Calculated properties

SrAg2GaSn (I4mm, No. 107) (fixed SrAg2GaGe cell) was studied in HISS, where its DOS near EF (about ±0.2 eV) equals 0.317 states/eV per atom.
Within r²SCAN, L1₂-ordered Pt3Ag (uniaxial strain ∥ [110]: +2%, transverse dimensions constant) is found to have a DOS near EF (about ±0.2 eV) of 0.903 states/eV per atom, a mean Fermi velocity ⟨vF⟩ of 4.238 10⁵ m/s, a total energy per atom referenced to zero strain of 5.746 meV/atom and a uniaxial tensile stress (negative in compression) of 5.568 GPa.
MoRu7 (Cmm2, No. 35) was studied in r²SCAN, where its DOS near EF (about ±0.2 eV) equals 0.780 states/eV per atom.
Within OFR2, ReIr3 (P63/mmc) (remark: doubtful) is found to have a DOS near EF (about ±0.2 eV) of 0.805 states/eV per atom.
Within HSEsol, ordered Zr0.5Ti1.5C (Pm, No. 6) is found to have a DOS near EF (about ±0.2 eV) of 0.451 states/eV per atom.
Within AM05, Nb2AlC MAX phase (P6_3/mmc, No. 194) is found to have a DOS near EF (about ±0.2 eV) of 0.394 states/eV per atom.
Within HSE06, CuO (cupric oxide) (P4_2/mmc, No. 131) (-2.4% uniaxial deformation along [001]) is found to have a DOS near EF (about ±0.2 eV) of 0.367 states/eV per atom and a mean Fermi velocity ⟨vF⟩ of 4.114 10⁵ m/s.
Within r2SCAN+SOC, BaNi2P2 (I4/mmm, No. 139) is found to have a DOS near EF (about ±0.2 eV) of 0.677 states/eV per atom.
Within r2SCAN+D3(BJ), VSnSSe3 (Cm, No. 8) (fixed ZrSnSSe3 cell) is found to have a DOS near EF (about ±0.2 eV) of 0.329 states/eV per atom, a spin polarization near the Fermi level of 92.44 % and a largest atomic spin magnetic moment of 1.420 μB.
Cu3PtNi2 (P3m1, No. 156) was studied in r²SCAN, where its DOS near EF (about ±0.2 eV) equals 0.630 states/eV per atom, its spin polarization near the Fermi level equals -51.17 % and its largest atomic spin magnetic moment equals 0.791 μB.
Ni3In (Pm-3m) was studied in LDA, where its DOS near EF (about ±0.2 eV) equals 1.189 states/eV per atom, its mean Fermi velocity ⟨vF⟩ equals 2.192 10⁵ m/s, its spin polarization near the Fermi level equals -26.05 % and its largest atomic spin magnetic moment equals 0.173 μB.
Ni2AuAl (P4/mmm, No. 123) (fixed Ni2AuGa cell) was studied in PBEsol (remark: doubtful: the average over energy may be far from the value at the Fermi level itself, and can even change the other way), where its DOS near EF (about ±0.2 eV) equals 0.360 states/eV per atom.
Within PBEsol+D3+SOC, Ba2Ga (I4/mmm, No. 139) is found to have a DOS near EF (about ±0.2 eV) of 0.716 states/eV per atom and a mean Fermi velocity ⟨vF⟩ of 4.821 10⁵ m/s.
Within LDA, ScCuAl2 (P4/mmm, No. 123) is found to have a DOS near EF (about ±0.2 eV) of 0.494 states/eV per atom and a mean Fermi velocity ⟨vF⟩ of 5.625 10⁵ m/s.
Within AM05, Rh2CuAl (P4/mmm, No. 123) is found to have a DOS near EF (about ±0.2 eV) of 1.001 states/eV per atom and a mean Fermi velocity ⟨vF⟩ of 2.826 10⁵ m/s.
HfTi2Au2NiAl3 (Amm2, No. 38) was studied in r2SCAN+rVV10, where its DOS near EF (about ±0.2 eV) equals 0.439 states/eV per atom.
Within r2SCAN-L, Zr3CdC (Pm-3m, No. 221) is found to have a DOS near EF (about ±0.2 eV) of 0.547 states/eV per atom.
Within HSE06, HfNb5Pd2 (Immm, No. 71) (biaxially strained by +1% in the (100) plane) is found to have a DOS near EF (about ±0.2 eV) of 0.832 states/eV per atom, a total energy per atom referenced to zero strain of 1.486 meV/atom and a mean in-plane stress (negative in compression) of 1.287 GPa.
TaPd5 (Cmmm) (+1.6% biaxial strain in the (010) plane) was studied in WC, where its DOS near EF (about ±0.2 eV) equals 0.535 states/eV per atom.
Within HSE06, ordered Mg0.5Zn0.5Y (Fm-3m, No. 225) is found to have a DOS near EF (about ±0.2 eV) of 0.814 states/eV per atom, a mean Fermi velocity ⟨vF⟩ of 3.431 10⁵ m/s, an isotropic shear modulus μ (Hill approximation) of 26.94 GPa, a VRH-averaged elastic modulus E of 68.58 GPa, an elastic tensor component C11 of 66.14 GPa and an elastic tensor component C12 of 42.32 GPa.
Al4N3P (P3m1) (at 6 GPa) was studied in HSE06, where its DOS near EF (about ±0.2 eV) equals 0.017 states/eV per atom.
ZrAu2Al (P6_3/mmc, No. 194) was studied in PBEsol, where its DOS near EF (about ±0.2 eV) equals 0.493 states/eV per atom, its isotropic shear modulus μ (Hill approximation) equals 56.75 GPa, its VRH-averaged elastic modulus E equals 151.5 GPa, its elastic tensor component C11 equals 223.2 GPa, its elastic tensor component C12 equals 126.5 GPa and its elastic tensor component C13 equals 106.8 GPa.
SrCr2C2 (I4/mmm, No. 139) (biaxially strained by +1% in the (001) plane) was studied in r2SCAN+rVV10, where its DOS near EF (about ±0.2 eV) equals 0.431 states/eV per atom, its spin polarization near the Fermi level equals 23.26 % and its largest atomic spin magnetic moment equals 1.850 μB.
Within BEEF-vdW, La2Ag2SiAl (P3m1, No. 156) is found to have a DOS near EF (about ±0.2 eV) of 0.807 states/eV per atom.